Calculated properties

## an O vacancy near the interface of amorphous HfO2 on monolayer WS2, 1.1 Å into the amorphous HfO2 from interface 1, at a site bonded to 2 Hf, Fermi level at the VBM of monolayer WS2, against O2 molecules
r²SCAN+rVV10 results
remark: one site in one model; the defect moves or rebonds away from this site; a lower structure may be missing; not checked against measurements
formation energy (charge +2): 0.80 eV

## formation of [Hf(H3SiO4)(OH)5]²⁻ from [Hf(OH)6]²⁻ and H4SiO4 in aqueous solution with release of H2O, ligand, in any protonation state: silicate
DLPNO-CCSD(T)/CBS//B3LYP-D4 plus ωB97M-V/SMD solvation with no outer waters results
remark: not checked against measurements, and ωB97M-V/SMD's mean absolute error on binding constants is 8.1 log units
log10 of the equilibrium constant at 25 °C: 8.6

## surface reaction Rh(acac)(CO)2(ads) → Rh(CO)2(ads) + acac(ads) on Rh(111), acac: acetylacetonate
harmonic transition-state theory on rev-vdW-DF2 results
remark: this method missed its lab check on barriers; the barrier may be too low, as DFT didn't follow the whole path; DFT didn't follow the whole path
log10 of the forward rate constant in s⁻¹ (200 °C): 3.4
log10 of the forward rate constant in s⁻¹ (300 °C): 5.1
log10 of the forward rate constant in s⁻¹ (400 °C): 6.4
log10 of the backward rate constant in s⁻¹ (300 °C, per site at unit coverages): 7.4
log10 of the reaction probability per collision from the gas (300 °C): 0.0

## Ru2Si (No. 62), interstitial silicon
DFT-PBEsol results
remark: not checked against measurements
effective formation energy (stoichiometric crystal at 300 °C): 3.13 eV

## aqueous cleavage of the Si-C bond of Si(OH)3-CH=CH2 (a cluster model of a low-k film, as made or after a plasma) by water, extra explicit H2O: 3, medium: pure water, mechanism: direct with no adduct
LC-ωPBE-D3(BJ)/SMD//B3LYP-D4 results
remark: this method missed its lab check
Gibbs energy of the reactant complex relative to the separated reactants (25 °C): 17.5 kJ/mol
Gibbs energy of the transition state relative to the separated reactants (Si-O forms, Si-C breaks and 4 H transfers, 25 °C): 166.9 kJ/mol
Gibbs energy of the product complex relative to the separated reactants (25 °C): -72.6 kJ/mol

## cubic indium sesquioxide, indium monovacancy, charge -2, spin 1/2, on the In site with 6 O at a mean 2.19 Å, about C1 symmetry, nucleus: In with 6 O at 2.09 to 2.28 Å, 4.91 Å from the atom with the most spin
PBEsol on HSE06 geometries results
remark: this charge is never the stable one
quadrupole coupling eQVzz/h of ¹¹⁵In: -132 MHz
net spin on the atom (in its Voronoi cell): -0.001 electrons

## gaseous TeOF4, name: tetrafluorooxotellurium
PBE0-D3(BJ)//ωB97X-D3(BJ) results
remark: this method's mean absolute error is over its lab check's limit
adiabatic electron affinity: 3.83 eV

## bare α-Al2O3(0001), recoil ejection of Al from the surface, kick 25° from the outward normal at a random open azimuth to the Al atom, which has 3 Al-O bonds to the surface and is outermost, 1.37 nm² cell at 0 K, one trajectory after a recoil of 18.42 eV
r²SCAN molecular dynamics results
rise of the Al (at 5.58 fs): 0.57 Å
rise of the Al (at 10.81 fs): 1.07 Å
rise of the Al (at 16.75 fs): 1.56 Å
rise of the Al (at 23.59 fs): 2.04 Å
rise of the Al (at 31.2 fs): 2.51 Å
rise of the Al (at 41.18 fs): 3.03 Å